Simulation summary

Calculations on Sc on Ga's site next to a vacancy of Ga in wurtzite GaN in P63mc (charge 0, spin 3/2, about Cs symmetry, nucleus: Ga with 4 N at 1.93 to 1.95 Å, 3.89 Å from the atom with the most spin) with r2SCAN on HSE06 geometries (remark: the isotropic part lacks core polarization; in a test radical the isotropic part was over 25% off the all-electron value) yield a ⁶⁹Ga isotropic hyperfine coupling of -32.7 MHz and a dipolar hyperfine coupling T(⁶⁹Ga) (A∥ = A_iso + 2T) of 1.08 MHz.